Calculated properties

With HISS, we obtain for tetragonal Co3 Pd1(100) (No. 139) (7.2 Å thick film) a calculated band-gap energy of 0.00 eV.

Calculations on an isolated sheet of monoclinic Re1 S5 Se1 Ta2 (No. 8) (2-layer) with HSE06+D3(BJ) yield a calculated band-gap energy of 0.00 eV.

Calculations on orthorhombic O2 Sr1 (No. 71) with DFT-HSE06 yield a calculated band-gap energy of 4.24 eV.

Calculations on Pd2Au2Zn (Fmmm) with DFT (LDA) yield a calculated band-gap energy of 0.00 eV.